Simulation summary

- HfAu4Hg (space group C2/m): HSE06 calculated band gap 0.00 eV
- Cu5Ni2Pt (space group I4/mmm), (100)-oriented surface, 7.2 Å thick film: HISS (remark: doubtful: it includes the strain energy of another functional's geometry) surface energy 1.70 J/m²
- AuCu2Zn (space group Pmm2), (110)-oriented surface, 8.7 Å thick film: HSE06 work function 4.78 eV
- Ag2PtSr5 (space group C2/c), Cd_Ag center, Cd doping level: 12.5%: r2SCAN+SOC density of states within about 0.4 eV of the Fermi level 0.590 states/eV per atom
- AlCoLiTa (space group F-43m), neutral Al_Ta center, 32-atom simulation cell, with respect to the elemental phases: r2SCAN+rVV10 formation energy 0.84 eV
- BiIrSb (space group P-1), neutral Ir_Sb center, 36-atom simulation cell, with respect to the elemental phases: r2SCAN formation energy 3.42 eV
- Pd7Pt5 (space group Cm), Ag_Pd center (site 4 of 7), 1/21 substitution: r2SCAN lattice constant a 11.76 Å, lattice constant b 3.938 Å, lattice constant c 8.750 Å, mean distance from the doped site to its 12 nearest neighbours 2.783 Å, change in volume per atom 0.378 %
- AlB2Ga2P5 (space group Cm), Sn_Ga center (site 2 of 2), 1/10 substitution: LDA (remark: doubtful: it includes the strain energy of another functional's geometry) substitution energy 1.87 eV
- AuBi2Y (space group C2/m), neutral V_Bi center (12-fold site), 32-atom supercell: r2SCAN+SOC density of states within about 0.4 eV of the Fermi level 0.355 states/eV per atom
- AlPdY (space group Pnma), (001)-oriented surface, 15.3 Å thick film: PET-OMat-S (machine-learned potential) surface energy 1.28 J/m²
- Ag6Pd7 (space group R-3m): PBEsol (remark: without LO-TO splitting) highest zone-center phonon frequency 309 cm⁻¹
- Al3InMg2O8 (space group C2/m), neutral V_Al center (4-fold site), 28-atom supercell: vdW-DF-cx calculated widest gap near the Fermi level 2.649 eV, calculated gap between filled and empty levels 0.000 eV
- As4CaHfY2 (space group P2/m), Ta_Hf center, 1/4 substitution: r2SCAN substitution energy 2.07 eV
- CS2Ta2 (space group C2/m): r2SCAN+D3(BJ) volume 15.9 Å³ per atom
- GaIn2SSe2 (space group P3m1), Br_Se center (site 2 of 4), 1/16 substitution: HLE17 (remark: doubtful) net spin moment of the cell 0.992 μB
- Pt3Zn2, slab cut parallel to the (0001) plane, approximately 11 Å thick, {111} in cubic notation, with iridium replacing the outermost platinum: r2SCAN density of states within about 0.2 eV of the Fermi level 0.772 states/eV per atom